Simulation summary

At the LDA level, a (110) slab of V4CrCo in P4/mmm (4.1 Å film) (remark: doubtful: it includes the strain energy of another functional's geometry) shows a surface energy of 3.06 J m-2.
At the HSE06 level, a (100) slab of BaCu8P4 in P-1 (15.1 Å film) (remark: doubtful: it includes the strain energy of another functional's geometry) shows a surface energy of 0.89 J m-2.